Q: What does PBEsol give for the band of the Hf-Cl stretch of Cl bonded to Hf (2 modes per cell) at the reacting site after the step O-H* + HfCl4 → O-HfCl3* + HCl on α-cristobalite SiO2(101) with OSi(CH3)3 and OH surface densities of 2.4 and 2.4 nm⁻², respectively (1.6 nm² cell) (remark: not checked against measurements; one of several forms of this termination; the product may have lower forms; less sure, as it couples to atoms that were held)?
A: The I_IR per cell (E ⊥ surface) is 2.4 km/mol.